Computed values

We ran r2SCAN+rVV10 on a substrate-free Hf<sub>0.5</sub>Zr<sub>0.5</sub>O<sub>2</sub> film 8 cation layers thick, cut parallel to the (111) plane of the monoclinic P21/c crystal (Hf and Zr in alternate planes, with 4 H2O taken up on each face per 49 Å² cell) (remark: not checked against measurements; sensitive to the arrangement of H; the k-mesh can miss a band edge) and found that its electron affinity (from the bulk band edge, face with the higher vacuum level) is 2.17 eV and its electron affinity (from the bulk band edge, face with the lower vacuum level) is 2.03 eV. When a vacuum-separated ZrO<sub>2</sub> (111) slab containing 2 cation planes and constructed from the nonpolar orthorhombic structure (space group Pbcn) (indexed on a 5.0 × 5.6 × 5.2 Å cell, bare) is calculated with one-shot HSE06 on r2SCAN+rVV10 orbitals and geometries (remark: not checked against measurements; the Pbcn crystal isn't quite a minimum; it may have no barrier to the lower form; only metastable; the k-mesh can miss a band edge), the electron affinity (from the bulk band edge, mean of both faces) is 1.65 eV.